Calculated properties

| compound | case | functional | remark | Δ‡G at 80 °C (greatest increase from the reactants or any preceding local minimum) [kJ mol⁻¹] | log10 of the Eyring rate constant per bond (s⁻¹) at 80 °C and 1 M etchant |
|---|---|---|---|---|---|
| wet-chemical Si-H bond oxidation by aqueous H₂O₂ in a SiH(SiH₃)₂-H cluster representing silicon | 6 additional explicit water molecules, 1 M etchant, stepwise oxidation | ωB97M-V/SMD//B3LYP-D4 | this method missed its lab check; the change with temperature is unreliable | 155.3 | -10.1 |